Simulation summary

formula & system & method & remark & result \\
\hline
Ga_As near the interface of Al$_2$O$_3$ on GaAs(001) with As termination & 1.5 Å into the GaAs from interface 2, the lower As-terminated (001) face of GaAs against Al2O3, at a site bonded to 1 Al + 1 As + 2 Ga & r²SCAN & one site in one model; the same calculation in HSE06 missed its lab check & E$_t$ − E$_v$ (-1/-2), GaAs 0.65 eV \\
O-vacancy defect close to the HfO$_2$-on-GaAs(001) interface (GaAs termination: Ga) & 1.1 Å into the amorphous HfO2 from interface 2, the lower cation-terminated (001) face of GaAs against HfO2, at a site bonded to 1 Ga + 2 Hf & TASK & one site in one model; one charge is only metastable; includes a wider rearrangement of the stack; the defect moves or rebonds away from this site; not converged with the cell's size; a lower structure may be missing; the same calculation in HSE06 missed its lab check & E$_t$ − E$_v$ (+2/+1), GaAs 3.70 eV; E$_t$ − E$_v$ (+2/0), GaAs 1.94 eV \\